Computed values

We ran r²SCAN on the (201) surface plane of ScTiTaOs₄Al (space group P4/mmm, tetragonal) and found that its E_surf is 3.16 J m-2.
When Y₄InN₅ (space group R-3m, rhombohedral) is calculated with r²SCAN, the average volume per atom is 14.2 A^3/atom.
We ran r2SCAN+rVV10 on MgAl₆TcSi₁₆O₄₀(O₂)₄ (space group P1, triclinic) (remark: the magnetic order is undecided) and found that its maximum magnetic moment on an individual atom is 1.63 Bohr magnetons, its μ_0M is 0.04 T and its FM stabilisation energy against the most favourable competing order is 0.0 meV per magnetic atom.
When Fe₄GaTe (space group P-62m, hexagonal) is calculated with r2SCAN, with faces that a learned potential relaxed and DFT didn't, the 5 nm particle formation energy from slabs optimized with a machine learning potential rather than DFT is 0.207 eV atom⁻¹.
When ordered Mg₀.₂₅Cd₀.₂₅Zn₀.₅S (space group I-4, tetragonal) is calculated with r²SCAN, the B_0 is 69 GPa.
When Sm₂Ni₂In (space group Cmmm, orthorhombic) is calculated with r²SCAN, the G-modulus is 34 GPa and the elastic modulus (E) is 90 GPa.
When Rh₃Bi₄ (space group C2/m, monoclinic) is calculated with r²SCAN, the ρ is 11.68 g/cm^3, the decomposition energy (negative if stable) is 31 meV/atom, the E_coh is 3.81 eV atom⁻¹ and the DOS at the Fermi level is 0.48 per eV per atom.
When the (02-21) surface plane of Ti₆N₇ (space group R-3, rhombohedral) is calculated with r²SCAN, the E_surf is 1.52 J m-2.
When the (0001) surface plane of potassium bismuthate (space group R-3, rhombohedral) is calculated with r²SCAN, the ionization potential (IP) is 4.71 eV.
We ran r²SCAN on CsSc₁₆N₁₆ (space group Cmmm, orthorhombic) and found that its G-modulus is 41 GPa and its elastic modulus (E) is 104 GPa.
When AgAl₅Te₈ (space group P-42m, tetragonal) is calculated with derived from a search for surface states (r2SCAN+rVV10), the semilocal E_g(surface)/E_g(bulk) is 95 %.
When MgSc₂O₄ (space group Fd-3m, cubic) is calculated with r2SCAN+rVV10, the average volume per atom is 11.8 A^3/atom.
When palladium disulfide (space group P-1, triclinic) is calculated with r2SCAN+rVV10, the G-modulus is 26 GPa and the elastic modulus (E) is 66 GPa.
When AgCuBeSiTe4 (space group I-4) is calculated with r2SCAN+rVV10, the G-modulus is 26 GPa and the elastic modulus (E) is 67 GPa.
When Pt2CuAg (space group R-3m) is calculated with r2SCAN+rVV10, the average volume per atom is 14.6 A^3/atom.
We ran r²SCAN on a single copper impurity atom in TaW₂Mo₂ (space group I4/mmm, tetragonal) and found that its enthalpy of solution of Cu is 1.78 eV, its Cu solution enthalpy at saturation is 1.78 eV, its ΔV per Cu atom is -4.7 Å³ and its ΔH_sol(saturation) − ΔH_sol(elemental reference) is 0.00 eV.
When Si₇C₆ (space group P-4m2, tetragonal) is calculated with r²SCAN, the calculated E_gap is 1.30 eV.
We ran r²SCAN on ordered Hf₀.₅Zr₀.₅O₂ (space group P2₁, monoclinic) and found that its average volume per atom is 11.2 A^3/atom.
When Ba3NF3 (space group P21/m) is calculated with r2SCANh, the net spin moment is 0.00 Bohr magnetons per atom.
When CoBe₄Si (space group F-43m, cubic) is calculated with PBEsol, the B_0 is 159 GPa.
When HgMnTeO₆ (space group P-31c, trigonal) is calculated with r²SCAN, the B_0 is 130 GPa.
When ramsdellite manganese(IV) oxide (space group Pnma, orthorhombic) (ion: H, by: interstitial, directions: 1) is calculated with r2SCAN+U (on a learned potential's structures, which DFT didn't relax again where its forces were small, with any size correction from that potential's own relaxations), the diffusion barrier of interstitial hydrogen along the most favourable path is 0.46 eV.
When CsNb3O6 (space group P63/mcm) is calculated with r²SCAN, the average volume per atom is 17.2 A^3/atom.
We ran HSE06, as a correction to r2SCAN+rVV10 on the (001) surface of CsAl3Sb2Te2 (space group C2/c) and found that its HSE06 ionisation potential (IP) is 4.18 eV and its electron affinity χ calculated with HSE06 is 2.23 eV.